Calculated properties

1. PtCu12Au3 (P4/mmm): DFT-r2SCAN (remark: metallic, and in good metals electrons carry most of the heat) bulk over shear modulus 2.83, longitudinal sound speed 4.46 km/s, transverse sound speed 2.18 km/s, mean sound speed 2.45 km/s, Debye temperature 311 K, minimum lattice thermal conductivity 0.89 W/(m K)
2. TaZn3Ga3 (R-3m): DFT-r2SCAN (remark: metallic, and in good metals electrons carry most of the heat) bulk over shear modulus 1.63, longitudinal sound speed 4.89 km/s, transverse sound speed 2.84 km/s, mean sound speed 3.15 km/s, Debye temperature 368 K, minimum lattice thermal conductivity 0.90 W/(m K)